DFT results

formula; method; formation enthalpy [eV atom⁻¹]
antifluorite potassium telluride; DFT (r2SCAN); -1.23